With DFT (r2SCAN), we obtain for hexagonal Al3RhLa3Si2 [P-62m, #189] a V_zz(La) of -3.86 ×10²¹ V/m², a η_Q(La) of 0.59, a La quadrupolar coupling constant C_Q (absolute value) of 19.2 MHz, a highest-frequency La NQR line of 3.96 MHz, a V_zz(Rh) of 2.40 ×10²¹ V/m² and a η_Q(Rh) of 0.00. Calculations on hexagonal NiLa2Si3 [P6/mmm, #191] with DFT (r2SCAN) yield a V_zz(Ni) of 3.64 ×10²¹ V/m², a η_Q(Ni) of 0.00, a Ni quadrupolar coupling constant C_Q (absolute value) of 14.3 MHz, a highest-frequency Ni NQR line of 7.13 MHz, a V_zz(Si) of 2.43 ×10²¹ V/m² and a η_Q(Si) of 0.06. Calculations on Rb2NaAmCl6 [C2/m] with r²SCAN+rVV10 yield a V_zz(Rb) of -2.07 ×10²¹ V/m², a η_Q(Rb) of 0.43, a Rb quadrupolar coupling constant C_Q (absolute value) of 6.68 MHz, a highest-frequency Rb NQR line of 3.44 MHz, a V_zz(Na) of 0.166 ×10²¹ V/m² and a η_Q(Na) of 0.63. Calculations on monoclinic Y2LaCaSe4 [P2/m, #10] with r²SCAN+rVV10 yield a V_zz(Ca) of -0.16 ×10²¹ V/m², a η_Q(Ca) of 0.43, a Ca quadrupolar coupling constant C_Q (absolute value) of 0.159 MHz, a highest-frequency Ca NQR line of 0.033 MHz, a V_zz(La) of -0.86 ×10²¹ V/m² and a η_Q(La) of 0.30.